DFT results

hydrogenated a-SiCN containing 21 atom % H (Si46N32C26H28 supercell), reaction Si-N + H2O → Si-OH + H-N of one molecule with one Si-N bond, at a typical 1.79 Å bond making Si–N–Si angles of 115° and 124°, target Si bonded to 4 N, leaving N to 3 Si by transition-state theory on r²SCAN+rVV10 (remark: not checked against measurements; the glass is a bond-switching model; other bonds change too; this glass's gap and easiest reactions may be those of defects; may be several orders of magnitude too high; includes the molecule's move from another atom, where it may react more easily; no tunnelling or back reaction) -> base-10 logarithm of the unimolecular rate constant in s⁻¹ for reaction of the pre-reactive complex at 25 °C -10.2
amorphous indium gallium oxide with an atomic In:Ga ratio of 1:1, O atom (bonded to 2 In and 2 Ga; 3.29 Å from the defect) at interstitial H (charge +1; as a hydroxyl; nearest metals Ga at 2.5 Å, Ga at 2.7 Å, In at 2.7 Å, In at 2.7 Å and Ga at 2.8 Å) by HSE06 on r²SCAN geometries (remark: such values missed their lab check; a learned potential made the glass; the sign means little, as η is near 1) -> ¹⁷O quadrupole coupling C_Q (eQV_zz/h) 2.31 MHz
α-quartz silicon(IV) oxide (space group P3_221), silicon–oxygen divacancy, charge -2, atom: Si with 5 O at 1.65 to 1.83 Å, 1.8 Å from the defect by r²SCAN ΔSCF (remark: such values missed their lab check; the frozen core may make Si's shifts 10 to 20% too large) -> ΔBE(Si 2p) vs. defect-free bulk -0.78 eV, initial-state term of ΔEB(Si 2p) (defective minus perfect crystal) -0.45 eV, ΔEB(Si 2p) due to final-state effects (vs. the pristine host) -0.33 eV
amorphous In-Ga-Zn oxide (In:Ga:Zn = 1:1:2), O atom (bonded to 1 In, 1 Ga and 1 Zn at 1.82 to 2.11 Å), defect-free, quenched sample 4 by LAK on r²SCAN geometries (remark: such values missed their lab check; a learned potential made the glass) -> ¹⁷O quadrupole coupling C_Q (eQV_zz/h) 4.60 MHz
ZrNi4Zn (space group F-43m), r2SCAN structure by DFT (r2SCAN) -> G/A (ballistic) across (001) 0.444 ×10¹⁵ S/m², G/A (ballistic) across (110) 0.458 ×10¹⁵ S/m², G/A (ballistic) across (111) 0.463 ×10¹⁵ S/m²
gas-phase dissociation GeH3(OtBu)⁻ → GeH2(OtBu) + H⁻ by ωB97M-V//ωB97X-D3(BJ) (remark: not checked against measurements; the ion is at best metastable) -> ΔE of dissociation at 0 K 2.04 eV
gaseous SiEt3 by ωB97M-V//PBE0-D3(BJ) -> ground-state spin multiplicity (2S+1) 2
the reaction cyclo[C(CH2CH3)(SiI3)CHCHCHCH]* → (EtCp)* + SiI3* on Si-terminated IrSi(011) (axes b < a < c) by harmonic transition-state theory on optB88-vdW//rev-vdW-DF2 (remark: the same calculation in rev-vdW-DF2 missed its lab check on barriers) -> log10(kf/s⁻¹) at 200 °C 4.2, log10(kf/s⁻¹) at 300 °C 6.0, log10(kf/s⁻¹) at 400 °C 7.3, log10 of the reverse rate constant in s⁻¹ at 300 °C, per site at unit coverages -7.2, log10 γ at 300 °C, γ = reaction probability per gas-surface collision 0.0
monoclinic zirconium(IV) oxide, copper substitutional on zirconium, charge 0, spin 1/2, about C1 symmetry, nucleus: O with 3 Zr at 2.07 to 2.18 Å, 2.67 Å from the atom with the most spin by hybrid DFT (HSE06) -> p-orbital spin population in the atom's PAW sphere 0.025 electrons
amorphous In-Ga-Zn-O (In:Ga:Zn = 2:3:1), O atom (bonded to 3 Ga; 2.94 Å from the defect) at interstitial H (charge -1; as H on metal; nearest metals Ga at 1.5 Å, Ga at 1.9 Å, Ga at 3.1 Å, Ga at 3.6 Å and In at 3.8 Å) by DFT (r2SCAN) (remark: such values missed their lab check; a learned potential made the glass; usually not the lowest form at this charge; includes a lasting rearrangement of the glass) -> ¹⁷O quadrupole coupling C_Q (eQV_zz/h) 6.91 MHz, quadrupolar asymmetry parameter ηQ 0.50
clean (111) facet of Pt, reaction HfCl4 → HfCl3* + Cl* at a full inhibitor layer of (dimethylamino)trimethylsilane (bound by SiMe3(NMe2) → SiC5H14N* + ½ H2; 1.8 per nm²), less one molecule per cell,, lateral cell area: 1.67 nm² by rev-vdW-DF2//r²SCAN+rVV10 (remark: not checked against measurements; an unconfirmed saddle) -> transition-state energy referenced to the reactants at infinite separation -1.67 eV, reaction barrier from the adsorbed state 0.41 eV, ΔE‡ shift of the TS level by the inhibitor (inhibited − uninhibited, best site on each) -0.47 eV
zinc-blende Si0.5Ge0.5 (space group F-43m), F_i diffusion, an ordered alloy, path: the lowest for long-range travel, charge -1 by DFT-PBEsol (remark: not checked against measurements) -> migration energy 0.85 eV, ΔVm (> 0 if the migration barrier rises under compression) 1.2 Å3, biaxial strain sensitivity of the activation energy for migration, (001) plane, tension positive, signed minimum over orientations -64 meV/%, strain derivative of the migration barrier for biaxial strain in the (001) plane (tensile positive), maximum over orientations 21 meV/%, lowest (signed) strain coefficient of the migration energy among orientations, under uniaxial tension along [110] -89 meV/%, (∂Em/∂ε)_max over orientations, uniaxial stress along [110], tension positive 31 meV/%
N2 adsorbed on the clean Cu2O(111) surface, molecularly adsorbed at 0.81 per nm² by r²SCAN+rVV10 (remark: distant slab atoms move, so it may depend on the cell's size; the surface is metastable, as it has a lower form) -> E_slab+ads − E_slab − E_ads,free -0.74 eV
reaction 13 Al(CH3CH(CH2)CH3)3(g) + 3 TiCl4(g) → Ti3Al(s) + 12 Al(CH3CH(CH2)CH3)2Cl(g) + 15/2 CH3CH(CH3)CH3(g) + 15/2 CH3C(CH2)CH3(g) by optB88-vdW//rev-vdW-DF2 (remark: this method missed its lab check, putting depositions too far uphill) -> ΔEel for the reaction -0.43 eV, reaction free energy ΔG(T = 200 °C, pi = 1 bar for each gas) -9.44 eV, reaction free energy ΔG(T = 300 °C, pi = 1 bar for each gas) -11.24 eV, reaction free energy ΔG(T = 400 °C, pi = 1 bar for each gas) -13.01 eV
bare Ru(0001), band of the bend of NH bonded to N and two Ru (the lower in wavenumber of 2 such; one mode per cell) at the reacting site after the step N2H4 → NHNH2* + H* (N2H4 dissociates at a bond to H), 1.0 nm² cell by r²SCAN+rVV10 (remark: such values missed their lab check in r2SCAN+rVV10; the product may have lower forms) -> harmonic frequency 700 cm-1, vibrational wavenumber in the harmonic approximation with hydrogen exchanged for deuterium 532 cm-1
a shorted capacitor of polar (Pca21) HfO2 (001) between Ti-ended TiN(111) electrodes, 8 cation planes thick, rock-salt TiN strained to fit the film, abrupt single-domain model, polarization counted from cubic fluorite, planes counted from the interface that the polarization points away from by r²SCAN+rVV10 (remark: not checked against measurements) -> polar cation–anion offset (out of plane, cation plane no. 2) 0.28 Å, polar cation–anion offset (out of plane, cation plane no. 3) 0.29 Å, polar cation–anion offset (out of plane, cation plane no. 4) 0.29 Å, polar cation–anion offset (out of plane, cation plane no. 5) 0.29 Å, polar cation–anion offset (out of plane, cation plane no. 6) 0.29 Å, polar cation–anion offset (out of plane, cation plane no. 7) 0.29 Å